{"compound": "rhombohedral B2KO6Sb", "space_group": "R-3", "method": "DFT (r2SCAN)", "m_e* [m₀]": 0.82}
{"compound": "C3H5N3O8", "space_group": "Cmc21", "method": "r2SCAN+rVV10", "remark": "doubtful", "m_e* [m₀]": 6.50}